monoclinic GeSeS (No. 7) was studied in r2SCAN meta-GGA, where its high-frequency dielectric constant ε_∞ (r2SCAN) equals 5.45. monoclinic GeSi2O6 (No. 5) was studied in r2SCAN meta-GGA, where its high-frequency dielectric constant ε_∞ (r2SCAN) equals 2.55. calcium ferrite-type CaAl2O4 (No. 62) was studied in r2SCAN meta-GGA, where its high-frequency dielectric constant ε_∞ (r2SCAN) equals 3.34. monoclinic AgAuSc2O4 (No. 10) was studied in r2SCAN meta-GGA, where its high-frequency dielectric constant ε_∞ (r2SCAN) equals 5.91. tetragonal CsZn4As3 (No. 123) was studied in r2SCAN meta-GGA, where its high-frequency dielectric constant ε_∞ (r2SCAN) equals 9.83. trigonal CsSnIO6 (No. 149) was studied in r2SCAN meta-GGA, where its high-frequency dielectric constant ε_∞ (r2SCAN) equals 2.82. Ca2CuGa2P3 (P-6m2) was studied in r2SCAN meta-GGA, where its high-frequency dielectric constant ε_∞ (r2SCAN) equals 10.82. Within r2SCAN meta-GGA, Mg3TeSe2 (Cc) is found to have a high-frequency dielectric constant ε_∞ (r2SCAN) of 4.54. Within r2SCAN meta-GGA, orthorhombic CuGe2N3 (No. 36) is found to have a high-frequency dielectric constant ε_∞ (r2SCAN) of 5.68. SiTe2 (P21/c) was studied in r2SCAN meta-GGA, where its high-frequency dielectric constant ε_∞ (r2SCAN) equals 7.26. trigonal LuAu3O6 (No. 152) was studied in r2SCAN meta-GGA, where its high-frequency dielectric constant ε_∞ (r2SCAN) equals 6.34. Within r2SCAN meta-GGA, orthorhombic RbZnAlF6 (No. 62) is found to have a high-frequency dielectric constant ε_∞ (r2SCAN) of 2.09. Within r2SCAN meta-GGA, Pb3O4 (P42/mbc) is found to have a high-frequency dielectric constant ε_∞ (r2SCAN) of 5.26. Tl2MoO6 (C2/c) was studied in r2SCAN meta-GGA, where its high-frequency dielectric constant ε_∞ (r2SCAN) equals 6.20. Within r2SCAN meta-GGA, orthorhombic K2CdTe2 (No. 72) is found to have a high-frequency dielectric constant ε_∞ (r2SCAN) of 4.54. monoclinic mercury(I) sulfate (No. 13) was studied in r2SCAN meta-GGA, where its high-frequency dielectric constant ε_∞ (r2SCAN) equals 3.79.